monoclinic hafnium oxide (space group P2$_1$/c), defect pair of hafnium-site magnesium and hafnium-site scandium (MgHf–ScHf), charge 0, spin 1/2, about C1 symmetry, nucleus: Hf with 7 O at 2.03 to 2.30 Å, 2.3 Å from the atom with the most spin
functional: HSE06 hybrid DFT
atomic spin population (Voronoi partitioning): -0.001 electrons
d-orbital spin population in the atom's PAW sphere: -0.001 electrons

Ni2Al3 (space group P-3m1), randomly placed interstitial O atoms, 12.0 per 100 lattice sites, begun near sites of Ni, with those atoms pushed between the sites instead
functional: GGA-PBEsol
remark: not fully relaxed
typical spacing from one oxygen atom to the closest other oxygen atom: 2.88 angstrom
typical shortest O–Ni distance for each O atom: 3.14 angstrom
typical shortest O–Al distance for each O atom: 1.85 angstrom
typical spacing from one nickel atom to the closest other nickel atom: 2.71 angstrom
typical shortest Ni–Al distance for each Ni atom: 2.41 angstrom
typical spacing from one aluminum atom to the closest other aluminum atom: 2.71 angstrom

(110) face of bare molybdenum, ordered monolayer of C6H6O (R-OH → RO* + ½ H2, R = phenyl), packing density 4.09 molecules/nm², 2 per supercell
functional: BEEF-vdW on rev-vdW-DF2 geometries
remark: this kind of calculation missed its lab check; such changes were mostly too negative; a ring has leant over, and binds through its carbons
ΔΦ: -0.97 eV

beta-Ga2O3 (space group C2/m), C on O's site next to a vacancy of O, on the O site with 4 Ga neighbours at a mean 2.01 Å and the O site with 3 Ga neighbours at a mean 1.87 Å, net spin 1 μB at charge -1 and 0 μB at charge -2, in a metastable form at charge -1
functional: HISS
remark: one charge is never the lowest (negative U); this method missed its lab check
transition level ε(1-/2-) measured from the VBM: 3.79 eV
transition level ε(1-/2-) measured down from the CBM: 1.60 eV

gas-phase dissociative ionization e⁻ + Mg(EtCp)(NH2) → Mg(NH2) + EtCp⁺ + 2 e⁻
functional: r2SCAN-D4//ωB97X-D3(BJ)
remark: not checked against measurements; a ground state's spin is unsure
thermochemical threshold at 0 K: 11.06 eV

AlH3(N(CH3)3) adsorbed on Al/Sc-terminated Al3Sc(111) precovered with 2.5 (MeCp) per nm², in-plane cell area 2.03 nm²
functional: RPBE//rev-vdW-DF2
remark: the same calculation in rev-vdW-DF2 missed its lab check on clean surfaces; the surface itself rearranges; the layer rearranges into a higher form than its reference, and a lower one may exist; it may split as it lands; an adsorbed state may be short-lived; may include a further rebuilding of the surface; the clean surface's cell may differ in width; it binds differently on the clean surface
E$_{ads}$ − E$_{ads}$(clean surface), positive if weaker: 1.21 eV

isolated Ar atom on unsupported graphene containing an SW(55-77) defect, TS geometry for crossing the membrane
functional: r2SCAN+rVV10
remark: bonds of the sheet break open
sheet deformation energy: 8.93 eV
net spin magnetisation: 0.00 Bohr magnetons

O vacancy near the amorphous SiO$_2$/β-Ga$_2$O$_3$(-201) interface, site with 3 Ga nearest neighbours, 1.7 Å into β-Ga$_2$O$_3$ from interface 2
functional: HSE06 hybrid DFT
remark: one site in one model; a nearby site is lower; a lower state of another sort isn't counted; not converged with the cell's size; this method missed its lab check
(+2/0) charge-state transition level above the valence-band edge of β-Ga$_2$O$_3$: 2.93 eV
transition level below conduction band of β-Ga2O3 (+2/0): 1.26 eV
thermodynamic charge-state transition energy (+2/0) measured from the valence band top of amorphous SiO$_2$: 3.30 eV
E$_C$ − E$_t$ (+2/0, a-SiO$_2$): 4.17 eV

TiN(001)/amorphous SiO$_2$/TiN(001) with an excess of 1.7 O atoms nm⁻², Ti atom (bonded to 5 N at 2.02 to 2.14 Å and 1 H at 2.08 Å; bonded to the added H; in the electrode's outer plane) at H on O's site (2.0 Å into the amorphous SiO2 from the electrode's outer plane) in a stack
functional: LAK ΔSCF on r2SCAN geometries
remark: atoms' shifts narrowly missed their lab check; one small model of the interface
Fermi-level-referenced Ti 2p3/2 binding energy (calibrated with one measured line): 455.12 eV
shift in the titanium 2p binding energy from its average in the interior of the electrode in the structure without the defect: 0.15 eV

Ru solute at the fcc Ir Σ5 (001) twist boundary, on Ir sites, solute coverage 2.71 atoms/nm²
functional: r2SCAN meta-GGA
min. Ru-Ir interatomic distance, d$_{min}$: 2.64 angstrom
QTAIM (Bader) atomic charge of the Ru solute: 0.40 e
extra boundary-normal displacement of the grains compared with the clean boundary (positive = expansion): -0.02 angstrom

wurtzite aluminum nitride, defect pair of aluminum-site germanium and aluminum-site germanium (GeAl–GeAl), charge -1, spin 1/2, about Cs symmetry, nucleus: N with 3 Al at 1.87 to 1.91 Å and 1 Ge at 2.01 Å, 2.01 Å from the atom with the most spin, mean of 2 alike
functional: HSE06 hybrid DFT
remark: this charge is never the stable one
N$_p$↑ − N$_p$↓ in the atom's PAW sphere: 0.061 electrons

heavily carbon-doped AlSb (F-43m, 1.1×10²¹ dopant atoms/cm³ on 6.25% of the aluminum sites), periodically repeated neutral impurity, at the pure host's r2SCAN+rVV10 lattice constants, SOC not included
functional: TASK on r2SCAN geometries
remark: not checked against measurements
calculated average majority-spin in-gap impurity band energy relative to the VBM: 0.83 eV
calculated minimum energy E$_{min}$ of the impurity-derived majority-spin gap states (vs. VBM): 0.47 eV
calculated E$_{top}$ − E$_{VBM}$ of the majority-spin in-gap impurity band: 0.93 eV
electron filling of the in-gap majority-spin dopant band: 92 %
C site-projected character of the majority-spin impurity band (IB) within the bandgap: 17 %
in-gap IB weight on the NN atoms of C (majority spin, ↑): 52 %

hydroxylated α-Al$_2$O$_3$(0001) with a bridging OH density of 15.3 nm⁻², band of the antisymmetric C-H stretch of CH2 bonded to two C (mixed with the antisymmetric C-H stretch of CH2 bonded to C and Si; antisymmetric C-H stretch of CH3 bonded to C; one mode per cell) at the reacting site after the step O-H* + Si(nPr)Cl3 → O-Si(nPr)Cl2* + HCl, in-plane cell area of 1.4 nm²
functional: rev-vdW-DF2
remark: the product may have lower forms
mean bond distance of the stretching bonds: 1.102 angstrom

orthorhombic Hf$_{0.5}$Zr$_{0.5}$O$_2$ sandwiched between two TiN(111) electrodes with 5.6 extra O/nm², Zr atom (bonded to 6 O at 2.05 to 2.26 Å and 1 F at 2.25 Å; bonded to the added F; 3.0 Å into the orthorhombic Hf0.5Zr0.5O2 from the electrode's outer plane that the polarization points away from) at interstitial F (2.1 Å into the orthorhombic Hf0.5Zr0.5O2 from the electrode's outer plane that the polarization points away from) in a stack
functional: PBEsol ΔSCF on r2SCAN geometries
remark: atoms' shifts narrowly missed their lab check; one small model of the interface; the oxide has a head-to-head domain wall; a final state screened by an electron from the metal, up to 1 eV under the poorly screened one; the oxide's binding energies are probably too high
Zr 3d binding energy relative to gas-phase ZrF$_4$ (solid referenced to the Fermi level, gas to the vacuum level): -9.07 eV

rhombohedral perovskite LaAlO3, Bi incorporated on the Al sublattice, in its lowest form at each charge
functional: HSE06 hybrid DFT
remark: rough, as the host's stress is far from linear; it may have changed its form; not checked against measurements
change in defect formation energy at -2% biaxial strain in the (001) plane for charge state 0: 1113 meV
strain-induced shift in formation energy for charge state q = 0, uniaxial stress along [100], ε = +1%: -138 meV

[Fe(C$_7$H$_4$O$_3$)(H$_2$O)$_4$]+ (solvent: water), octahedral, sextet, ligand bound by 1 carboxyl O and 1 phenolic O; ligand, in any protonation state: salicylate
functional: B3LYP-D4/C-PCM with 12 explicit outer waters
⟨r(Fe–O_phenolic)⟩: 1.907 angstrom
mean Fe–O_carboxyl distance: 1.966 angstrom
mean Fe–O(water) bond distance: 2.095 angstrom
number of hydrogen bonds donated to outer-sphere water molecules: 8
number of HOH···solute hydrogen bonds from the outer waters: 4